formula & symmetry & theory & remark & result \\
\hline
Sr3RuMoO7 & I4mm, tetragonal & r²SCAN & the magnetic order is undecided & maximum magnetic moment on an individual atom 0.87 μB; spontaneous magnetization 0.19 T; modulus of the electron spin polarization P(E$_F$) 1 %; energy change from FM to the most stable non-FM ordering 0.0 meV per magnetic atom \\
CeRu2B2C & I4/mmm, tetragonal & r²SCAN & - & maximum magnetic moment on an individual atom 0.18 μB; spontaneous magnetization 0.01 T; modulus of the electron spin polarization P(E$_F$) 0.0 %; energy change from FM to the most stable non-FM ordering 0.0 meV per magnetic atom \\
lithium scandium niobium carbide (Li$_3$Sc$_3$Nb$_2$C$_4$) & P$\bar{3}$m1, No. 164 & r²SCAN & - & maximum magnetic moment on an individual atom 0.12 μB; spontaneous magnetization 0.06 T; modulus of the electron spin polarization P(E$_F$) 2 % \\
zinc nickel aluminum oxide (ZnNiAl$_4$O$_8$) & F$\bar{4}$3m, No. 216 & r2SCAN+U & - & maximum magnetic moment on an individual atom 1.68 μB; spontaneous magnetization 0.00 T; energy change from FM to the most stable non-FM ordering -2 meV per magnetic atom \\
sodium copper iron oxide (NaCuFe$_2$O$_4$) & P2$_1$, No. 4 & r²SCAN & - & maximum magnetic moment on an individual atom 3.49 μB; spontaneous magnetization 0.00 T; energy change from FM to the most stable non-FM ordering -414 meV per magnetic atom \\
Fe$_2$Co$_2$Al intermetallic & R$\bar{3}$m, No. 166 & r²SCAN & - & maximum magnetic moment on an individual atom 2.84 μB; spontaneous magnetization 1.71 T; modulus of the electron spin polarization P(E$_F$) 24 %; energy change from FM to the most stable non-FM ordering 178 meV per magnetic atom \\
Sc4Ti2GeSi3 & Amm2 & GGA-PBE & - & maximum magnetic moment on an individual atom 0.71 μB; spontaneous magnetization 0.00 T; modulus of the electron spin polarization P(E$_F$) 0.0 %; energy change from FM to the most stable non-FM ordering -4 meV per magnetic atom \\
ordered NiSe$_{0.5}$S$_{0.5}$ & P$\bar{6}$m2, No. 187 & r²SCAN & - & maximum magnetic moment on an individual atom 1.25 μB; spontaneous magnetization 0.00 T \\
Mn$_3$CAs & P$\bar{4}$m2, No. 115 & r²SCAN & - & maximum magnetic moment on an individual atom 3.31 μB; spontaneous magnetization 0.00 T; modulus of the electron spin polarization P(E$_F$) 0.0 %; energy change from FM to the most stable non-FM ordering -177 meV per magnetic atom \\
Ca6La3Os & P21/m & r²SCAN & - & maximum magnetic moment on an individual atom 0.10 μB; spontaneous magnetization 0.02 T; modulus of the electron spin polarization P(E$_F$) 1 %; energy change from FM to the most stable non-FM ordering 34 meV per magnetic atom \\
thallium titanium fluoride (TlTiF$_6$) & R$\bar{3}$, No. 148 & r²SCAN & - & maximum magnetic moment on an individual atom 0.25 μB; spontaneous magnetization 0.00 T; energy change from FM to the most stable non-FM ordering -21 meV per magnetic atom \\
lanthanum manganese iron silicide (La$_2$MnFe$_3$Si$_4$) & C222, No. 21 & r²SCAN & - & maximum magnetic moment on an individual atom 3.49 μB; spontaneous magnetization 0.43 T; modulus of the electron spin polarization P(E$_F$) 8 %; energy change from FM to the most stable non-FM ordering -24 meV per magnetic atom \\
potassium lanthanum iron oxide (KLaFeO$_4$) & P4/nmm, No. 129 & r2SCAN+U & - & maximum magnetic moment on an individual atom 3.08 μB; spontaneous magnetization 0.00 T; energy change from FM to the most stable non-FM ordering -6.7 meV per magnetic atom \\
molybdenum oxytrichloride & P2$_1$/c, No. 14 & r2SCAN+rVV10 & - & maximum magnetic moment on an individual atom 0.36 μB; spontaneous magnetization 0.00 T; energy change from FM to the most stable non-FM ordering -1 meV per magnetic atom \\
Sr3Ru2Tc2O12 & P-4 & r²SCAN & - & maximum magnetic moment on an individual atom 1.17 μB; spontaneous magnetization 0.00 T; modulus of the electron spin polarization P(E$_F$) 100 % \\
LiMnGe$_2$O$_6$ & C2/c, No. 15 & r²SCAN & - & maximum magnetic moment on an individual atom 3.20 μB; spontaneous magnetization 0.00 T; energy change from FM to the most stable non-FM ordering -5 meV per magnetic atom \\
RbMn2I5 & C2 & r²SCAN & - & maximum magnetic moment on an individual atom 4.38 μB; spontaneous magnetization 0.00 T; energy change from FM to the most stable non-FM ordering -40 meV per magnetic atom \\
rubidium silver phosphide (RbAgP) & P6$_3$/mmc, No. 194 & r2SCAN+rVV10 & the magnetic order is undecided & maximum magnetic moment on an individual atom 0.10 μB; spontaneous magnetization 0.03 T; modulus of the electron spin polarization P(E$_F$) 55 %; energy change from FM to the most stable non-FM ordering 4 meV per magnetic atom \\
cobalt thorium iodide (CoThI$_6$) & R3, No. 146 & r2SCAN+U+rVV10 & - & maximum magnetic moment on an individual atom 2.65 μB; spontaneous magnetization 0.00 T; energy change from FM to the most stable non-FM ordering -1 meV per magnetic atom \\
cesium lithium chromium oxide (Cs$_2$Li$_3$CrO$_4$) & Ibam, No. 72 & r²SCAN & - & maximum magnetic moment on an individual atom 1.97 μB; spontaneous magnetization 0.00 T; energy change from FM to the most stable non-FM ordering -264.9 meV per magnetic atom \\
RbMnCl4 & R-3 & r2SCAN+U & - & maximum magnetic moment on an individual atom 3.78 μB; spontaneous magnetization 0.28 T \\
BiMnO(AsO$_4$) & C2/c, No. 15 & r2SCAN+U & - & maximum magnetic moment on an individual atom 4.00 μB; spontaneous magnetization 0.00 T; energy change from FM to the most stable non-FM ordering -29 meV per magnetic atom \\
Mn$_2$OS & I$\bar{4}$2d, No. 122 & GGA-PBE & - & maximum magnetic moment on an individual atom 3.52 μB; spontaneous magnetization 0.00 T; energy change from FM to the most stable non-FM ordering -405 meV per magnetic atom \\
barium manganese technetium oxide (Ba$_2$MnTcO$_6$) & R$\bar{3}$m, No. 166 & r2SCAN+U & - & maximum magnetic moment on an individual atom 2.54 μB; spontaneous magnetization 0.00 T \\